First-principles data

We ran DFT-PBEsol on FeNiB2 (Amm2) and found that its magnetic moment is 0.2 μB/atom.

We ran DFT-PBEsol on a (111)-oriented film of iron (Fe) (about 12 Å thick, with V for the outermost Fe) (remark: doubtful) and found that its magnetic moment is 1.6 μB/atom.

When a (11-20)-oriented film of molybdenum mononitride (MoN) (about 7 Å thick, with V for the outermost Mo) is calculated with DFT-PBE, the magnetic moment is 0.2 μB/atom.

We ran vdW-DF-C09 on the (001) surface of FeMoSi2 (P21) (4.7 Å film) and found that its magnetic moment is 0.6 μB/atom.

We ran r²SCAN+rVV10 on the (010) facet of cobalt arsenide (CoAs) (Pnma) (3.5 Å film) and found that its magnetic moment is 0.1 μB/atom.

When the (11-20) surface of FeSb (P63/mmc) (8.0 Å film) is calculated with DFT-PBE, the magnetic moment is 0.9 μB/atom.

We ran DFT-PBE on the (110) surface of H4FeO2Cl2 (C2/m) (17.3 Å film) and found that its magnetic moment is 0.4 μB/atom.

We ran DFT-r2SCAN on the (0001) facet of nickel(III) oxide (Ni2O3) (R-3c) (4.4 Å film) and found that its magnetic moment is 0.4 μB/atom.

As measured, Pt3Mn (Pm-3m) has a saturation moment per atom of 1.03 μB (Cu3Au type, 77 K). When L12 Pt3Mn (Pm-3m) is calculated with DFT-r2SCAN, the magnetic moment is 1.2 μB/atom.

We ran DFT-PBE on the (010) surface of CoFe (Cmme) (4.0 Å film) and found that its magnetic moment is 2.3 μB/atom.

When an isolated sheet of Mn2PAsS6 (Cm) (1 layer) is calculated with PBE+D2, the magnetic moment is 0.4 μB/atom.

When the (110) surface of Mn2CoNi (P4/mmm) (6.1 Å film) is calculated with BLYP, the magnetic moment is 2.0 μB/atom.